Computed values

Task: estimate the rev-vdW-DF2//r2SCAN+rVV10 result for bis(ethylcyclopentadienyl)ruthenium adsorbed on a full inhibitor layer of butanethiol (bound by BuSH → C4H9S* + ½ H2; 5.7 per nm²), less one molecule per cell, on bare Ru(0001) slab (1.57 nm² surface unit cell) (remark: not checked against measurements).
Answer: molecular adsorption energy (negative if bound) -0.61 eV

Q: What does HSE06-D3(BJ)//r2SCAN+rVV10 give for HfCl4 adsorbed on a full inhibitor layer of bis(dimethylamino)dimethylsilane (bound by SiMe2(NMe2)2 + H* → SiC4H12N* + C2H7N; 0.7 per nm²) on model SiOCH: methylated a-SiO2, 2.8 Si-CH3 nm⁻², 1.4 OH nm⁻² (1.45 nm² surface unit cell) (remark: not checked against measurements; one patch of a glass that a learned potential made; the slab may have a lower form)?
A: The molecular adsorption energy (negative if bound) is -0.68 eV.

Task: estimate the optB88-vdW//r2SCAN+rVV10 result for Mo(CO)6 adsorbed on a full inhibitor layer of methanethiol (bound by MeSH + OH* → CH3S* + H2O; 4.5 per nm²), less one molecule per cell, on a-Al2O3 with a surface OH coverage of 7.2 per nm² (1.11 nm² surface unit cell) (remark: not checked against measurements; includes a rearrangement of the surface; one patch of a glass that a learned potential made; the slab has a lower form).
Answer: molecular adsorption energy (negative if bound) -0.84 eV

Task: estimate the r2SCAN+rVV10 result for MoCl5 adsorbed on a full inhibitor layer of isopropanol (bound by iPrOH → C3H7O* + ½ H2; 3.9 per nm²) on bare Mo(110) slab (1.54 nm² surface unit cell) (remark: not checked against measurements; the inhibitors move aside, over an unknown barrier).
Answer: molecular adsorption energy (negative if bound) -4.96 eV